| Crystal | Space group | Case | Method | Remark | e²qQ/h for ⁶⁹Ga [MHz] | Voronoi spin population of the atom [electrons] |
|---|---|---|---|---|---|---|
| beta-Ga2O3 | C2/m | Fe on Ga's site, charge 0, spin 5/2, on the Ga site with 6 O at a mean 2.00 Å, about Cs symmetry, nucleus: Ga with 6 O at 1.94 to 2.07 Å, 3.05 Å from the atom with the most spin, mean of 2 alike | DD-PBE0 on HSE06 geometries | - | 9.43 | 0.003 |
| alpha-GaN | - | Mn on the Ga site (MnGa), charge -1, spin 5/2, about C3v symmetry, nucleus: Ga with 4 N at 1.91 to 1.97 Å, 3.18 Å from the atom with the most spin, mean of 3 alike | r²SCAN on HSE06 geometries | - | -11.9 | 0.009 |
| InGaZnO4 | P2/m | Al–vacancy defect pair (AlZn–VZn), Ga and Zn ordered in rows, charge 0, spin 1/2, about C1 symmetry, nucleus: Ga with 5 O at 1.87 to 2.17 Å, 1.9 Å from the atom with the most spin | DD-PBE0 on HSE06 geometries | this charge is never the stable one | -11.6 | -0.009 |